First-principles data

The ligand transfer F* + GeCl4 → Cl* + GeFCl3, which hands Cl to a top Al atom (originally bonded to 3 O and 3 F) on fluorinated α-Al₂O₃(0001) with 15.3 F/nm² (surface unit cell of 1.37 nm²) was studied in r²SCAN+rVV10, where its transition-state Bader charge of the reacting Al atom equals 2.61 e, its transition-state Bader charge of the reacting F atom equals -0.81 e, its transition-state Bader charge of the reacting Ge atom equals 2.06 e and its transition-state Bader charge of the reacting Cl atom equals -0.69 e.